Simulation summary

Q: What does ωB97X-D3(BJ) give for gaseous Sb(SiMe3)Cl2⁻ (doublet, anion of: dichloro(trimethylsilyl)antimony)?
A: The Sb partial atomic charge (Hirshfeld) is 0.06 e, the Hirshfeld partial charge on SiMe3 is -0.20 e, the least positive Hirshfeld partial charge among the chlorine atoms is -0.43 e, the highest Hirshfeld charge on any Cl atom is -0.42 e, the Hirshfeld N_α − N_β for the Sb atom is 0.81 and the Hirshfeld spin population of the SiMe3 ligand is 0.08.

Task: estimate the ωB97X-D3(BJ) result for gaseous Sb(NEtMe)2(OH) (name: bis(ethylmethylamido)(hydroxo)antimony).
Answer: Sb partial atomic charge (Hirshfeld) 0.49 e, least positive Hirshfeld charge on one ethylmethylamido ligand -0.15 e, most positive Hirshfeld charge on one ethylmethylamido ligand -0.12 e and Hirshfeld (stockholder) charge of coordinated OH -0.22 e